Simulation summary

Formula, Symmetry, System, Theory, εzz (z normal to the (11-20) plane) [%]
hexagonal TaNbCo3Cu3, P-6m2, ε_biax = +2.4% in the (11-20) plane, r²SCAN, -2.065